stack of 6 WSe2 monolayers in AbA/BcB/AbA/BcB/CaC/BcB order from the bottom, site letters run upward through the stack, cations lowercase and anions uppercase / rev-vdW-DF2 with spin-orbit coupling (remark: not checked against measurements) / share of the valence band maximum on layer 6 from the bottom 9 % / conduction band minimum relative to the vacuum above (at 0.56 of the way from Γ to K) -4.148 eV / share of the conduction band minimum on layer 1 from the bottom 10 % / share of the conduction band minimum on layer 2 from the bottom 21 % / share of the conduction band minimum on layer 3 from the bottom 37 % / share of the conduction band minimum on layer 4 from the bottom 22 %
6-layer stack of BN in Ab Bc Ca Ab Ca Bc stacking, site letters run upward through the stack, cations lowercase and anions uppercase / r2SCAN+rVV10 (remark: not checked against measurements) / share of the valence band maximum on layer 6 from the bottom 0.00 % / conduction band minimum relative to the vacuum above (at M) -1.373 eV / share of the conduction band minimum on layer 1 from the bottom 2 % / share of the conduction band minimum on layer 2 from the bottom 10 % / share of the conduction band minimum on layer 3 from the bottom 22 % / share of the conduction band minimum on layer 4 from the bottom 47 %